crystal; case; theory; remark; log10 of the net rate per site in s⁻¹, ignoring competing reactions (150 °C); log10 of the net rate per site in s⁻¹, ignoring competing reactions (250 °C); log10 of the net rate per site in s⁻¹, ignoring competing reactions (350 °C)
amorphous HfO2 with 6.7 OH per 100 Å² of surface; "reaction O-H* + HfCp(NMe2)3 → O-Hf(C5H5)(NMe2)2* + HNMe2 (HfCp(NMe2)3 = (cyclopentadienyl)tris(dimethylamido)hafnium) at a full inhibitor layer of 1,3-dimethylimidazol-2-ylidene (bound by IMe + H* → C5H9N2*; 0.8 per nm²), 1.19 nm² supercell, gas pressure 10 Pa"; transition-state theory on HSE06-D3(BJ)//r2SCAN+rVV10; "not checked against measurements; from a constrained structure, not a true saddle; one patch of a glass that a learned potential made; the rate leaves out the wait in a deeper state, so may be far too fast; the top may be a constrained point on the way into the layer; with estimated vibrations"; 4.1; 2.8; 1.4